{"compound": "Wulff shape of antipolar orthorhombic (Pbca) Hf0.5Zr0.5O2", "system": "long axis a, with water at a chemical potential of -1.5 eV from a free molecule's energy at 0 K, built from the faces (001), (010), (011), (100), (201), (210), (211)", "method": "r2SCAN+rVV10", "remark": "not checked against measurements", "fraction of the total facet area that is (210) [%]": 10}